Computed values

[DFT-r2SCAN] non-crystalline InGaZnO4, Ga atom (with a share of the trapped electrons; neighbours O at 1.85, 1.90 and 1.95 Å; nearest metal In at 2.68 Å; 1.79 Å from the defect) at an O vacancy (charge 0; the missing O was bonded to 1 In, 1 Ga and 2 Zn; nearest metals Ga at 1.8 Å, In at 2.3 Å, Zn at 2.5 Å, Zn at 2.5 Å and Zn at 3.2 Å) (remark: not checked against measurements; a learned potential made the glass; with the core hole its sign may differ): ΔE_B(Ga 1s, initial state) with respect to the pristine-film Ga average = 0.55 eV, defect-induced initial-state shift in the Ga 1s binding energy of the same atom = 0.48 eV
[DFT-r2SCAN] amorphous multicomponent oxide with In, Ga and Zn cations in a mole ratio of 2:1:1, Ga atom (bonded to 4 O; 3.74 Å from the defect) at an O vacancy (charge 0; the missing O was bonded to 2 In and 2 Zn; nearest metals Zn at 1.6 Å, Zn at 1.9 Å, In at 2.1 Å, In at 2.5 Å and Ga at 3.4 Å) (remark: not checked against measurements; a learned potential made the glass; with the core hole its sign may differ): ΔE_B(Ga 1s, initial state) with respect to the pristine-film Ga average = 0.16 eV, defect-induced initial-state shift in the Ga 1s binding energy of the same atom = 0.05 eV
[DFT-r2SCAN] amorphous multicomponent oxide with In, Ga and Zn cations in a mole ratio of 1:1:2, Ga atom (bonded to 4 O; 3.48 Å from the defect) at interstitial H (charge +1; as a hydroxyl; nearest metals Zn at 2.3 Å, Zn at 2.5 Å, Ga at 2.5 Å, In at 2.9 Å and Ga at 3.0 Å) (remark: not checked against measurements; a learned potential made the glass; without the cell's charged background, about 0.2 eV higher per unit of positive charge; with the core hole its sign may differ): ΔE_B(Ga 1s, initial state) with respect to the pristine-film Ga average = -0.33 eV, defect-induced initial-state shift in the Ga 1s binding energy of the same atom = -0.04 eV
[DFT-r2SCAN] amorphous multicomponent oxide with In, Ga and Zn cations in a mole ratio of 5:1:6, Ga atom (bonded to 4 O; 3.57 Å from the defect) at an O vacancy holding one H (charge -1; as H on metal; the missing O was bonded to 2 In and 2 Zn; nearest metals Zn at 2.0 Å, Zn at 2.1 Å, In at 2.1 Å, In at 2.3 Å and In at 3.7 Å) (remark: not checked against measurements; a learned potential made the glass; metals trap two of the electrons, and in HSE06 such forms are almost never as stable as charge +1; includes a lasting rearrangement of the glass; without the cell's charged background, about 0.2 eV higher per unit of positive charge; with the core hole its sign may differ): ΔE_B(Ga 1s, initial state) with respect to the pristine-film Ga average = -0.16 eV, defect-induced initial-state shift in the Ga 1s binding energy of the same atom = -0.07 eV